Simulation summary

With ωB97M-V/SMD//B3LYP-D4, we obtain for the aqueous cleavage of the Y-O bond of Y(OH)2(H2O)-OY(OH)2(H2O) (a cluster model of Y2O3) by HF with H3O⁺ (3 further explicit waters, etchant at 1 mol/L, its parts already together, a path on which the metal first binds the new group) (remark: this method missed its lab check; in ωB97M-V/SMD it lies below a neighboring minimum, so is no barrier from that side; includes the metal's uptake of water; the metal may hold too few waters; forms with a further bridge, which can be much lower, were left out) a G_rel of the 3rd TS (Y-O bond-breaking step, T = 25 °C, zero at isolated reactants) of -156.3 kJ/mol.

With r²SCAN-D4/SMD//B3LYP-D4, we obtain for hydrolytic Si–N scission by the acid H3O⁺(aq) in a Si(NH2)2F-N(SiH3)2 cluster representing silicon nitride (explicit solvation by 3 further H2O, 1 mol dm⁻³ etchant, by an associative mechanism) (remark: this method missed its lab check; in ωB97M-V/SMD it lies below a neighboring minimum, so is no barrier from that side) a relative free energy of TS3 (2 H transfers, 25 °C, isolated reactants = 0) of -16.1 kJ/mol.

With r²SCAN-D4/SMD//B3LYP-D4, we obtain for Si-H bond cleavage in Si(GeH3)2(OH)-H (a cluster model of SiGe) by F⁻ in aqueous solution (explicit solvation by 3 further H2O, 1 mol dm⁻³ etchant, by an associative mechanism) (remark: this method missed its lab check; in ωB97M-V/SMD it lies below a neighboring minimum, so is no barrier from that side) a relative free energy of TS3 (2 H transfers, 25 °C, isolated reactants = 0) of 65.4 kJ/mol.

With ωB97M-V/SMD//B3LYP-D4, we obtain for the aqueous GeF3-OSiH3 + HF reaction (Ge–O cleavage, SiGe oxide cluster model) (explicit solvation by 3 further H2O, 1 mol dm⁻³ etchant, by an associative mechanism) (remark: this method missed its lab check; in ωB97M-V/SMD it lies below a neighboring minimum, so is no barrier from that side) a G(TS3, H transfer) − G(isolated reactants) at 25 °C of -51.3 kJ/mol and a ΔG‡ of TS4 (H transfer) measured from the separated reactants at 25 °C of -35.4 kJ/mol.

Calculations on the aqueous cleavage of the Si-H bond of Si(AsH2)(SiH3)(OH)-H (a cluster model of silicon with arsenic) by F⁻ (explicit solvation by 3 further H2O, 1 mol dm⁻³ etchant, by an associative mechanism) with LC-ωPBE-D3(BJ)/SMD//B3LYP-D4 (remark: this method missed its lab check; in ωB97M-V/SMD it lies below a neighboring minimum, so is no barrier from that side) yield a G(TS3, H transfer) − G(isolated reactants) at 25 °C of 66.9 kJ/mol.

With LC-ωPBE-D3(BJ)/SMD//B3LYP-D4, we obtain for Si nitride Si-N bond cleavage by OH⁻ (Si(NHSiH3)(NH2)2-NHSiH3 cluster, aqueous phase) (explicit solvation by 3 further H2O, 1 mol dm⁻³ etchant, by an associative mechanism) (remark: this method missed its lab check; in ωB97M-V/SMD it lies below a neighboring minimum, so is no barrier from that side) a G_rel of the 3rd TS (Si-N bond-breaking step, T = 25 °C, zero at isolated reactants) of 57.9 kJ/mol.

With r²SCAN-D4/SMD//B3LYP-D4, we obtain for the aqueous cleavage of the B-N bond of B(OH)2-NHBH2 (a cluster model of boron nitride) by HF (explicit solvation by 3 further H2O, 1 mol dm⁻³ etchant, by an associative mechanism) (remark: this method missed its lab check; in ωB97M-V/SMD it lies below a neighboring minimum, so is no barrier from that side) a G_rel of the 3rd TS (B-N bond-breaking step, T = 25 °C, zero at isolated reactants) of 40.7 kJ/mol.

Calculations on the rupture of the Si–N linkage of SiF3–NHSiH3 (a molecular model of silicon nitride) by HF and H3O⁺ acting together in water (associative reaction path, 1 M etchant as a preformed complex, 3 added explicit waters) with DLPNO-CCSD(T)/CBS//B3LYP-D4 plus ωB97M-V/SMD solvation (remark: this method missed its lab check; no saddle was found, so a constrained structure stands in for it) yield a G_rel of the 3rd TS (Si-N bond-breaking step, T = 25 °C, zero at isolated reactants) of 1.6 kJ/mol.

With r²SCAN-D4/SMD//B3LYP-D4, we obtain for Si nitride Si-N bond cleavage by H2PO4⁻ (Si(NH2)2(OH)-NHSiH3 cluster, aqueous phase) (explicit solvation by 3 further H2O, 1 mol dm⁻³ etchant, by an associative mechanism) (remark: this method missed its lab check; the vibrations don't confirm a saddle) a G_rel of the 3rd TS (Si-N bond-breaking step, T = 25 °C, zero at isolated reactants) of -9.3 kJ/mol.

With ωB97M-V/C-PCM//B3LYP-D4, we obtain for the F⁻-induced scission of the Hf–O bond of HfF3-OSi(OH)3 (a model cluster for Hf silicate) in water (explicit solvation by 3 further H2O, 1 mol dm⁻³ etchant, mechanism in which the metal first coordinates the new ligand) (remark: this method missed its lab check; no saddle was found, so a constrained structure stands in for it; includes the metal's uptake of water; the metal may hold too few waters; forms with a further bridge, which can be much lower, were left out) a G_rel of the 3rd TS (Hf-O bond-breaking step, T = 25 °C, zero at isolated reactants) of -95.4 kJ/mol.

With ωB97M-V/C-PCM//B3LYP-D4, we obtain for the aqueous cleavage of the Si-Ge bond of Si(OSiH3)2(GeH3)-GeH3 (a cluster model of SiGe under its native oxide) by HF (3 further explicit waters, etchant at 1 mol/L, associative path) (remark: this method missed its lab check; in ωB97M-V/SMD it lies below a neighboring minimum, so is no barrier from that side) a G(TS3, H transfer) − G(isolated reactants) at 25 °C of 39.8 kJ/mol.

Calculations on the aqueous cleavage of the Si-N bond of Si(NH2)2(OH)-NHSiH3 (a cluster model of silicon nitride) by acetic acid (explicit solvation by 3 further H2O, 1 mol dm⁻³ etchant, by an associative mechanism) with ωB97M-V/C-PCM//B3LYP-D4 (remark: this method missed its lab check; in ωB97M-V/SMD it lies below a neighboring minimum, so is no barrier from that side) yield a G(TS3, H transfer) − G(isolated reactants) at 25 °C of 0.5 kJ/mol.

Calculations on aqueous Si-Si bond breaking by H2O with the aid of 1,2-diaminoethane for silicon modeled as a SiH2(SiH3)-SiH3 cluster (explicit solvation by 3 further H2O, 1 mol dm⁻³ etchant, by an associative mechanism) with PBE0-D3(BJ)/SMD//B3LYP-D4 (remark: this method missed its lab check; in ωB97M-V/SMD it lies below a neighboring minimum, so is no barrier from that side) yield a G(TS3, H transfer) − G(isolated reactants) at 25 °C of 57.5 kJ/mol.

Calculations on the aqueous cleavage of the Si-O bond of SiF3-OSiF3 (a cluster model of SiO2) by HF (3 further explicit waters, etchant at 1 mol/L, associative path) with ωB97M-V/C-PCM//B3LYP-D4 (remark: this method missed its lab check; no saddle was found, so a constrained structure stands in for it) yield a ΔG(TS3, Si–O cleavage + H transfer) vs. separated reactants at 25 °C of 15.2 kJ/mol.

Calculations on the aqueous cleavage of the B-N bond of B(NH2)(OH)-NHB(NH2)2 (a cluster model of boron nitride) by HF with H3O⁺ (3 further explicit waters, etchant at 1 mol/L, its parts already together, associative path) with r²SCAN-D4/SMD//B3LYP-D4 (remark: this method missed its lab check; no saddle was found, so a constrained structure stands in for it) yield a G_rel of the 3rd TS (B-N bond-breaking step, T = 25 °C, zero at isolated reactants) of -17.4 kJ/mol.

With LC-ωPBE-D3(BJ)/SMD//B3LYP-D4, we obtain for the wet-etch step in which HF in water breaks the Ga-As bond of the GaAs cluster model GaCl2(H2O)-AsH2 (explicit solvation by 3 further H2O, 1 mol dm⁻³ etchant, mechanism in which the metal first coordinates the new ligand) (remark: this method missed its lab check; in ωB97M-V/SMD it lies below a neighboring minimum, so is no barrier from that side; includes the metal's uptake of water; the metal may hold too few waters) a G_rel of the 3rd TS (Ga-As bond-breaking step, T = 25 °C, zero at isolated reactants) of 2.7 kJ/mol.

With DLPNO-CCSD(T)/CBS//B3LYP-D4 plus ωB97M-V/SMD solvation, we obtain for Si nitride Si-N bond cleavage by OH⁻ (Si(NH2)2F-NH2 cluster, aqueous phase) (explicit solvation by 3 further H2O, 1 mol dm⁻³ etchant, by an associative mechanism) (remark: this method missed its lab check; in ωB97M-V/SMD it lies below a neighboring minimum, so is no barrier from that side) a G(TS3, H transfer) − G(isolated reactants) at 25 °C of -3.8 kJ/mol and a free energy of the Si–N bond-breaking transition state TS4 relative to the isolated reactants at 25 °C of -6.2 kJ/mol.

With ωB97M-V/SMD//B3LYP-D4, we obtain for the H2PO4⁻-assisted Si–O hydrolysis step in the aqueous etching of SiO2 (modeled by the Si(OSiH3)2(OH)-OSiH3 cluster) (explicit solvation by 3 further H2O, 1 mol dm⁻³ etchant, by an associative mechanism) (remark: this method missed its lab check; in ωB97M-V/SMD it lies below a neighboring minimum, so is no barrier from that side) a G(TS3, H transfer) − G(isolated reactants) at 25 °C of 55.2 kJ/mol and a free energy of the Si–O bond-breaking transition state TS4 relative to the isolated reactants at 25 °C of 56.0 kJ/mol.

Calculations on the aqueous cleavage of the Si-O bond of Si(OH)3-OSn(OH)3 (a cluster model of a silicate of Sn) by water (helped by H3PO4) (3 further explicit waters, etchant at 1 mol/L, associative path) with LC-ωPBE-D3(BJ)/SMD//B3LYP-D4 (remark: this method missed its lab check; in ωB97M-V/SMD it lies below a neighboring minimum, so is no barrier from that side; includes the metal's uptake of water; the metal may hold too few waters; forms with a further bridge, which can be much lower, were left out) yield a G(TS3, H transfer) − G(isolated reactants) at 25 °C of 6.4 kJ/mol.

Calculations on the aqueous cleavage of the Si-C bond of Si(CH2SiH3)(OH)2-CH2SiH3 (a cluster model of SiC or SiCO) by HF (3 further explicit waters, etchant at 1 mol/L, dissociative path) with ωB97M-V/C-PCM//B3LYP-D4 (remark: this method missed its lab check; no saddle was found, so a constrained structure stands in for it) yield a Gibbs energy ΔG at 25 °C of the third TS referenced to the separated reactants (Si–F bond formation accompanied by 3 hydrogen transfers) of 132.1 kJ/mol.

With DLPNO-CCSD(T)/CBS//B3LYP-D4 plus ωB97M-V/SMD solvation, we obtain for the aqueous cleavage of the Si-O bond of Si(OH)2F-OSiH3 (a cluster model of SiO2) by HF with HCl (3 further explicit waters, etchant at 1 mol/L, its parts already together, associative path) (remark: this method missed its lab check; in ωB97M-V/SMD it lies below a neighboring minimum, so is no barrier from that side) a G_rel of the 3rd TS (Si-O bond-breaking step, T = 25 °C, zero at isolated reactants) of 29.7 kJ/mol.

With PBE0-D3(BJ)/SMD//B3LYP-D4, we obtain for the wet-etch step in which HF in water breaks the Ga-P bond of the GaP cluster model GaCl2(H2O)-PH2 (explicit solvation by 3 further H2O, 1 mol dm⁻³ etchant, mechanism in which the metal first coordinates the new ligand) (remark: this method missed its lab check; in ωB97M-V/SMD it lies below a neighboring minimum, so is no barrier from that side; includes the metal's uptake of water; the metal may hold too few waters) a G_rel of the 3rd TS (Ga-P bond-breaking step, T = 25 °C, zero at isolated reactants) of 0.6 kJ/mol.

Calculations on the Si(NH2)3-NHSiH3 + N(CH3)4⁺/OH⁻ reaction in water (Si–N cleavage, silicon nitride cluster model) (associative reaction path, 1 M etchant as a preformed complex, 3 added explicit waters) with ωB97M-V/SMD//B3LYP-D4 (remark: this method missed its lab check; in ωB97M-V/SMD it lies below a neighboring minimum, so is no barrier from that side) yield a G(TS3, H transfer) − G(isolated reactants) at 25 °C of 62.5 kJ/mol and a ΔG‡ of TS4 (H transfer) measured from the separated reactants at 25 °C of 60.9 kJ/mol.

With PBE0-D3(BJ)/SMD//B3LYP-D4, we obtain for the aqueous cleavage of the Si-N bond of Si(NH2)2(OH)-NHSiH3 (a cluster model of silicon nitride) by OH⁻ (3 further explicit waters, etchant at 1 mol/L, associative path) (remark: this method missed its lab check; in ωB97M-V/SMD it lies below a neighboring minimum, so is no barrier from that side) a G_rel of the 3rd TS (Si-N bond-breaking step, T = 25 °C, zero at isolated reactants) of 56.6 kJ/mol.

Calculations on the breaking of the Zr-O bond in a cluster model of ZrO2, Zr(OH)2F-OZr(OH)3, by HF with H3O⁺ participation in the aqueous phase (route starting with metal binding of the new group, in 1 M pre-associated etchant with 3 extra explicit solvent waters) with ωB97M-V/SMD//B3LYP-D4 (remark: this method missed its lab check; in ωB97M-V/SMD it lies below a neighboring minimum, so is no barrier from that side; includes the metal's uptake of water; the metal may hold too few waters; forms with a further bridge, which can be much lower, were left out) yield a relative free energy of TS3 (2 H transfers, 25 °C, isolated reactants = 0) of -130.4 kJ/mol.

Calculations on the wet-etch step in which H3PO4 in water breaks the Ga-P bond of the GaP cluster model Ga(OH)2(H2O)-PH2 (explicit solvation by 3 further H2O, 1 mol dm⁻³ etchant, mechanism in which the metal first coordinates the new ligand) with PBE0-D3(BJ)/SMD//B3LYP-D4 (remark: this method missed its lab check; in ωB97M-V/SMD it lies below a neighboring minimum, so is no barrier from that side; includes the metal's uptake of water; the metal may hold too few waters) yield a G_rel of the 3rd TS (Ga-P bond-breaking step, T = 25 °C, zero at isolated reactants) of -23.9 kJ/mol.

With PBE0-D3(BJ)/SMD//B3LYP-D4, we obtain for hydrolytic cleavage of the silicon–carbon bond of the low-k organosilicate model compound Si(OSiH3)2(OH)-CH3 by H3O⁺ in aqueous acid (dissociative route in 1 M etchant with 3 extra explicit solvent waters) (remark: this method missed its lab check; no saddle was found, so a constrained structure stands in for it; in ωB97M-V/SMD it lies below a neighboring minimum, so is no barrier from that side; probably too high, as the hydronium must stay beside the bond) a Gibbs energy of the third transition state relative to the separated reactants (Si-O forms, Si-C breaks and H transfer, 25 °C) of 181.7 kJ/mol.

Calculations on ethylenediamine-promoted Si–O bond hydrolysis of the SiO2 cluster model Si(OSiH3)F2-OSiH3 in water (explicit solvation by 3 further H2O, 1 mol dm⁻³ etchant, by an associative mechanism) with ωB97M-V/C-PCM//B3LYP-D4 (remark: this method missed its lab check; in ωB97M-V/SMD it lies below a neighboring minimum, so is no barrier from that side) yield a G(TS3, H transfer) − G(isolated reactants) at 25 °C of -11.4 kJ/mol.

Calculations on the aqueous reaction in which the HO2⁻ anion oxidizes the silicon–tin bond of the SiGeSn model cluster SiF3-SnH3 (3 extra explicit H2O, [etchant] = 1 M, multistep oxidation pathway) with r²SCAN-D4/SMD//B3LYP-D4 (remark: this method missed its lab check; no saddle was found, so a constrained structure stands in for it; in ωB97M-V/SMD it lies below a neighboring minimum, so is no barrier from that side) yield a free energy of the Si–O bond-forming transition state TS3 relative to the isolated reactants at 25 °C of -59.2 kJ/mol.

With ωB97M-V/SMD//B3LYP-D4, we obtain for HF2⁻-mediated Ga–As bond scission in the GaAs model cluster Ga(OH)2(H2O)-AsH2 in water (explicit solvation by 3 further H2O, 1 mol dm⁻³ etchant, mechanism in which the metal first coordinates the new ligand) (remark: this method missed its lab check; in ωB97M-V/SMD it lies below a neighboring minimum, so is no barrier from that side; the vibrations don't confirm a saddle; includes the metal's uptake of water; the metal may hold too few waters) a G_rel of the 3rd TS (Ga-As bond-breaking step, T = 25 °C, zero at isolated reactants) of 2.7 kJ/mol.

With ωB97M-V/C-PCM//B3LYP-D4, we obtain for the aqueous reaction of HF plus H3O⁺ with B(OH)F-OSi(OH)3 (a cluster representing borosilicate glass) that breaks the B-O bond (associative reaction path, 1 M etchant as a preformed complex, 3 added explicit waters) (remark: this method missed its lab check; no saddle was found, so a constrained structure stands in for it) a G_rel of the 3rd TS (B-O bond-breaking step, T = 25 °C, zero at isolated reactants) of 36.1 kJ/mol.

Calculations on HF attack on SiH2(NH2)–NHSiH3 (molecular model of hydrogen-rich SiN_x or polysilazane) in water with cleavage of the Si–N bond (explicit solvation by 3 further H2O, 1 mol dm⁻³ etchant, by an associative mechanism) with ωB97M-V/C-PCM//B3LYP-D4 (remark: this method missed its lab check; in ωB97M-V/SMD it lies below a neighboring minimum, so is no barrier from that side) yield a G_rel of the 3rd TS (Si-N bond-breaking step, T = 25 °C, zero at isolated reactants) of -39.1 kJ/mol.